Calculated properties

Formula  Case  Functional  Remark  ΔE_rem (minimum over sites found, any ligands supplied by the surface) [eV]
rearranged bare (010) surface of β-Ga2O3 after bromine replaces 5.1 oxygen atoms per square nanometer in a ratio of 2 Br to one O  removal of one surface atom as GaBr3(g), 1.37 nm² cell  HSE06//r2SCAN+rVV10  not checked against measurements; a rebuilt layer, which a real surface needn't reach; an upper bound  0.05
initially clean Si(100)-p(2×2) with buckled dimers after adsorption of 5.1 HBr molecules per nm²  removal of one surface atom as SiHBr(g), 1.18 nm² cell  rev-vdW-DF2//r2SCAN+rVV10  not checked against measurements; a rebuilt layer, which a real surface needn't reach; an upper bound  3.68
rearranged form of bare monoclinic HfO2(001), after adsorbing 5.7 HBr per nm²  removal of one surface atom as H2O(g), 1.05 nm² cell  r2SCAN+rVV10  not checked against measurements; a rebuilt layer, which a real surface needn't reach; an upper bound  1.19
initially bare Mo(110), after adsorbing 21.5 F per nm²  removal of one surface atom as MoF4(g), 0.84 nm² cell  rev-vdW-DF2//r2SCAN+rVV10  not checked against measurements; a rebuilt layer, which a real surface needn't reach; an upper bound  2.14
initially clean amorphous InGaZnO4 after adsorption of 6.0 HF/nm²  removal of one surface atom as ZnF2(g), 1.16 nm² cell  rev-vdW-DF2//r2SCAN+rVV10  not checked against measurements; a rebuilt layer, which a real surface needn't reach; an upper bound; one patch of a glass that a learned potential made  3.55
Al(110) slab, initially bare, with F surface coverage of 26.7 atoms per square nanometre  removal of one surface atom as AlF(g), 0.90 nm² cell  RPBE//r2SCAN+rVV10  not checked against measurements; a rebuilt layer, which a real surface needn't reach; an upper bound  2.92
initially bare Ge(100), with buckled dimers (p(2×2)), after adsorbing 7.8 H per nm²  removal of one surface atom as GeH4(g), 1.28 nm² cell  r2SCAN+rVV10  not checked against measurements; a rebuilt layer, which a real surface needn't reach; an upper bound  3.72
Ru(0001) slab, initially bare, with F surface coverage of 5.3 atoms per square nanometre  removal of one surface atom as RuF4(g), 0.76 nm² cell  r2SCAN+rVV10  not checked against measurements; an upper bound  7.29
F-covered AlN(10-10) at a coverage of 8.6 F atoms/nm², starting from the clean surface  removal of one surface atom as AlF3(g), 0.93 nm² cell  r2SCAN+rVV10  not checked against measurements; a rebuilt layer, which a real surface needn't reach; an upper bound  6.86
Cu(111) slab, initially bare, with O surface coverage of 4.6 atoms per square nanometre  removal of one surface atom as CuO(g), 0.66 nm² cell  r2SCAN+rVV10  not checked against measurements; an upper bound  5.91
Si0.5Ge0.5(100)-(2×1), with one H on each dimer atom, after adsorbing 19.6 O per nm²  removal of one surface atom as GeO(g), 1.23 nm² cell  HSE06//r2SCAN+rVV10  not checked against measurements; a rebuilt layer, which a real surface needn't reach; an upper bound; one random arrangement of the alloy  2.37
initially clean bixbyite In2O3(111) after adsorption of 6.8 HCl/nm²  removal of one surface atom as InCl3(g), 1.78 nm² cell  rev-vdW-DF2//r2SCAN+rVV10  not checked against measurements; a rebuilt layer, which a real surface needn't reach; an upper bound  1.72